r2SCAN run on amorphous In-Ga oxide (In:Ga = 1:5), Ga atom (bonded to 4 O; 2.66 Å from the defect) at an O vacancy holding two H (charge 0; as two H on metals; the missing O was bonded to 3 Ga; nearest metals Ga at 1.9 Å, Ga at 1.9 Å, Ga at 2.1 Å, Ga at 3.1 Å and Ga at 3.6 Å) (remark: such values missed their lab check; a learned potential made the glass) finished: NQCC C_Q for Ga-71 = -15.5 MHz, EFG asymmetry parameter η = 0.51